First-principles data

1. cobalt digermanide (P-3m1): AM05 electronic density of states near the Fermi level (within about 0.2 eV) 0.712 states/eV per atom, maximum local spin moment 0.000 μB
2. C40 tantalum disilicide, (0001)-oriented surface, 6.6 Å film: GGA-PBE electronic density of states near the Fermi level (within about 0.2 eV) 0.850 states/eV per atom
3. CrMoCN (P3m1), (11-20)-oriented surface, 8.4 Å film: GGA-PBEsol (remark: doubtful) electronic density of states near the Fermi level (within about 0.2 eV) 0.535 states/eV per atom
4. ThCu2Si2 (I4/mmm), (100) surface, 4.1 Å film: r2SCAN+D3(BJ)-ATM (remark: doubtful) electronic density of states near the Fermi level (within about 0.2 eV) 0.562 states/eV per atom
5. Co2GaAl2 (P3m1), (11-20) surface, 6.0 Å film: GGA-PBEsol electronic density of states near the Fermi level (within about 0.2 eV) 0.946 states/eV per atom
6. KIn2Ga2 (I4/mmm), (100)-oriented surface, 6.9 Å film: GGA-PBE (remark: doubtful) electronic density of states near the Fermi level (within about 0.2 eV) 0.461 states/eV per atom
7. MnFe3 (Cmmm), (010)-oriented surface, 4.0 Å film: GGA-PBE (remark: doubtful) electronic density of states near the Fermi level (within about 0.2 eV) 0.930 states/eV per atom, spin polarization near the Fermi level -23.48 %, maximum local spin moment 2.584 μB
8. VSi (Amm2), (010) surface, 6.0 Å film: GGA-PBE electronic density of states near the Fermi level (within about 0.2 eV) 0.705 states/eV per atom
9. B11 TiCu, (001)-oriented surface, 5.8 Å film: GGA-PBEsol electronic density of states near the Fermi level (within about 0.2 eV) 2.245 states/eV per atom
10. Nb2CSb MAX phase, (11-20)-oriented surface, 8.3 Å film: GGA-PBEsol electronic density of states near the Fermi level (within about 0.2 eV) 0.667 states/eV per atom
11. Hf2Pd (I4/mmm), (110) surface, 11.5 Å film: GGA-PBEsol (remark: doubtful) electronic density of states near the Fermi level (within about 0.2 eV) 0.791 states/eV per atom
12. α-Ti (P63/mmc), (0001) surface, 13.9 Å film: GGA-PBEsol electronic density of states near the Fermi level (within about 0.2 eV) 1.523 states/eV per atom
13. indium antimonide, (100) surface slab, about 12 Å thick, with P for the outermost Sb: GGA-PBEsol electronic density of states near the Fermi level (within about 0.2 eV) 0.551 states/eV per atom
14. Sr2CuO3 (Immm): GGA-PBEsol electronic density of states near the Fermi level (within about 0.2 eV) 0.123 states/eV per atom
15. Sn2S2SeTe (Cm), nanosheet, 2 layers: DFT-LDA electronic density of states near the Fermi level (within about 0.2 eV) 0.195 states/eV per atom
16. Fe2PtPd (Pmmm): GGA-PBE electronic density of states near the Fermi level (within about 0.2 eV) 0.623 states/eV per atom, spin polarization near the Fermi level -45.82 %, maximum local spin moment 2.910 μB
17. Zr3CN2 (I4/mmm), (001)-oriented surface, 6.9 Å film: GGA-PBE electronic density of states near the Fermi level (within about 0.2 eV) 0.251 states/eV per atom
18. HfZrN2 (P-6m2), (11-20)-oriented surface, 9.4 Å film: r²SCAN electronic density of states near the Fermi level (within about 0.2 eV) 0.413 states/eV per atom
19. Pt3S2Se4 (Cm): GGA-PBE electronic density of states near the Fermi level (within about 0.2 eV) 0.163 states/eV per atom
20. hcp ruthenium, (0001)-oriented surface, 12.9 Å film: r²SCAN electronic density of states near the Fermi level (within about 0.2 eV) 0.964 states/eV per atom
21. ZrTi4N5 (I4/mmm), (110)-oriented surface, 4.3 Å film: DFT-LDA electronic density of states near the Fermi level (within about 0.2 eV) 0.533 states/eV per atom
22. 1T-platinum ditelluride: AM05 electronic density of states near the Fermi level (within about 0.2 eV) 0.435 states/eV per atom
23. LuAl3 (P6_3/mmc), (0001)-oriented surface, 4.6 Å film: r²SCAN (remark: doubtful) electronic density of states near the Fermi level (within about 0.2 eV) 0.429 states/eV per atom
24. PtNiGe2 (Pmn2_1), (100)-oriented surface, 7.2 Å film: r²SCAN electronic density of states near the Fermi level (within about 0.2 eV) 0.470 states/eV per atom